First-principles data

[r²SCAN+rVV10] Ag₂Bi₄La₂Pd (space group P2₁/m, no. 11): volume = 26.4 Å³/atom
[r²SCAN] N₄Ti₂Zr (space group Fd3̄m, no. 227): volume = 11.7 Å³/atom
[r²SCAN] Au₃GaO₄ (space group Cmmm, no. 65): volume = 13.3 Å³/atom
[r²SCAN+rVV10] Mo2Te3 (space group P-1): volume = 25.4 Å³/atom